DFT results

compound; space group; theory; result; experiment
tetragonal RuCuAl; #129; PBEsol; "elastic constant C33 262.9 GPa; elastic constant C44 148.6 GPa; Poisson's ratio (Hill average) 0.281; longitudinal speed of sound in a polycrystal 6.263 km/s; transverse speed of sound in a polycrystal 3.459 km/s; elastic Debye temperature 491.9 K"; -
tetragonal ordered Nb0.25Ta0.75; #131; HSE06; "elastic constant C33 253.9 GPa; elastic constant C44 58.79 GPa; Poisson's ratio (Hill average) 0.356; longitudinal speed of sound in a polycrystal 4.500 km/s; transverse speed of sound in a polycrystal 2.127 km/s; elastic Debye temperature 269.5 K"; Nb0.25Ta0.75 (alloy, Im-3m): Debye temperature 260 K
trigonal WHfSe3Te; #156; r2SCAN+rVV10; "elastic constant C33 48.09 GPa; elastic constant C44 10.56 GPa; Poisson's ratio (Hill average) 0.331"; -
hexagonal ScTiRh; #189; PBEsol; "elastic constant C33 174.0 GPa; elastic constant C44 33.88 GPa; Poisson's ratio (Hill average) 0.391; longitudinal speed of sound in a polycrystal 5.219 km/s; transverse speed of sound in a polycrystal 2.206 km/s; elastic Debye temperature 285.9 K"; -
tetragonal Rb2NbSeBrCl4; #107; PBEsol; "elastic constant C33 17.05 GPa; elastic constant C44 7.42 GPa; highest zone-centre vibration of the computed cell 339.3 cm⁻¹; energy of mixing from Rb2NbSeCl5 and Rb2NbSeBr5 in the I4mm structure -3.863 meV/atom; Poisson's ratio (Hill average) 0.283; longitudinal speed of sound in a polycrystal 2.440 km/s"; -
Ca2STe; R-3m; PBEsol; "elastic constant C33 82.70 GPa; elastic constant C44 39.83 GPa; Poisson's ratio (Hill average) 0.232; longitudinal speed of sound in a polycrystal 4.960 km/s; transverse speed of sound in a polycrystal 2.930 km/s; elastic Debye temperature 323.9 K"; -
Ca2HgNSb; P4/mmm; PBEsol; "elastic constant C33 112.1 GPa; elastic constant C44 41.09 GPa; Poisson's ratio (Hill average) 0.268; longitudinal speed of sound in a polycrystal 4.207 km/s; transverse speed of sound in a polycrystal 2.368 km/s; elastic Debye temperature 283.6 K"; -
NaLaHf2O6; R3; PBEsol; "elastic constant C33 191.3 GPa; elastic constant C44 68.34 GPa; Poisson's ratio (Hill average) 0.288; longitudinal speed of sound in a polycrystal 5.601 km/s; transverse speed of sound in a polycrystal 3.057 km/s; elastic Debye temperature 429.5 K"; -
HfNbCAl; P63mc; PBEsol; "elastic constant C33 274.4 GPa; elastic constant C44 129.2 GPa; Poisson's ratio (Hill average) 0.217; longitudinal speed of sound in a polycrystal 6.151 km/s; transverse speed of sound in a polycrystal 3.699 km/s; elastic Debye temperature 491.9 K"; -
trigonal CaTc2O8; #164; vdW-DF2; "elastic constant C33 6.96 GPa; elastic constant C44 15.58 GPa; Poisson's ratio (Hill average) 0.223"; -
trigonal TlSnSe3; #162; rVV10; "elastic constant C33 33.66 GPa; elastic constant C44 2.52 GPa; Poisson's ratio (Hill average) 0.372"; -
CaCd2As2; P-3m1; PBEsol; "elastic constant C33 87.47 GPa; elastic constant C44 28.28 GPa; Poisson's ratio (Hill average) 0.262; longitudinal speed of sound in a polycrystal 4.104 km/s; transverse speed of sound in a polycrystal 2.331 km/s; elastic Debye temperature 269.4 K"; -
hexagonal SrIr5; #191; PBEsol; "elastic constant C33 477.1 GPa; elastic constant C44 83.93 GPa; Drude plasma energy (mean over directions) 5.286 eV; Drude plasma energy (in the basal plane) 4.595 eV; Drude plasma energy (along c) 6.450 eV; resistivity times mean free path, ρλ (mean over directions) 7.003 10⁻¹⁶ Ω m²"; -
GeSiS4; I-4; PBEsol; "elastic constant C33 43.48 GPa; elastic constant C44 28.15 GPa; Poisson's ratio (Hill average) 0.219; longitudinal speed of sound in a polycrystal 4.038 km/s; transverse speed of sound in a polycrystal 2.421 km/s; elastic Debye temperature 282.1 K"; -
tetragonal RuPtAl2; #123; HSE06; "elastic constant C33 368.8 GPa; elastic constant C44 126.5 GPa; Poisson's ratio (Hill average) 0.254; longitudinal speed of sound in a polycrystal 6.097 km/s; transverse speed of sound in a polycrystal 3.500 km/s; elastic Debye temperature 486.1 K"; -
tetragonal CaHfSb; #129; PBEsol; "elastic constant C33 116.2 GPa; elastic constant C44 35.33 GPa; Drude plasma energy (mean over directions) 2.893 eV; Drude plasma energy (in the basal plane) 3.480 eV; Drude plasma energy (along c) 0.941 eV; resistivity times mean free path, ρλ (mean over directions) 29.74 10⁻¹⁶ Ω m²"; -